Within PBEsol, MgZn2SeTe2 (#44) (shear strain of +6.75% between the [100] and [010] directions) is found to have a wavenumber of the lowest-lying optical phonon at the Brillouin zone centre (negative if imaginary) of 53.31 cm^-1, a mean high-frequency relative permittivity of 7.357 and a zero-frequency electronic refractive index (directional average) of 2.712.
wolframite-type ScTaO4 (P2/c) (+2% uniaxial strain along [100]) was studied in r2SCAN+D3(BJ), where its wavenumber of the lowest-lying optical phonon at the Brillouin zone centre (negative if imaginary) equals 115.6 cm^-1, its mean high-frequency relative permittivity equals 4.671 and its zero-frequency electronic refractive index (directional average) equals 2.161.
Pt2IrZn (#65) was studied in PET-OMat-S (machine-learned potential), where its wavenumber of the lowest-lying optical phonon at the Brillouin zone centre (negative if imaginary) equals 51.18 cm^-1.
Within vdW-DF2, In4P2AsSb (P3m1) (at 4 GPa) is found to have a wavenumber of the lowest-lying optical phonon at the Brillouin zone centre (negative if imaginary) of 20.77 cm^-1.
Within PBEsol, V5RhAl2 (#115) is found to have a wavenumber of the lowest-lying optical phonon at the Brillouin zone centre (negative if imaginary) of 162.2 cm^-1, an e-ph resistivity at 300 K (I ∥ ab) of 89.08 uOhm cm, a c-axis electron-phonon resistivity at 300 K of 162.4 uOhm cm, a dimensionless electron–phonon coupling λel-ph of 0.514 and an electron MFP at 300 K of 2.539 nm.
Within SevenNet-0 (machine-learned potential), Sc2HfTe4 (Cmmm) (-1% biaxial strain in the (001) plane) is found to have a wavenumber of the lowest-lying optical phonon at the Brillouin zone centre (negative if imaginary) of -31.27 cm^-1.
Hf2AlN3 (#71) was studied in PBEsol, where its wavenumber of the lowest-lying optical phonon at the Brillouin zone centre (negative if imaginary) equals 143.0 cm^-1.
HfCu2Si2 (I4/mmm) was studied in SevenNet-0 (machine-learned potential), where its wavenumber of the lowest-lying optical phonon at the Brillouin zone centre (negative if imaginary) equals 91.51 cm^-1.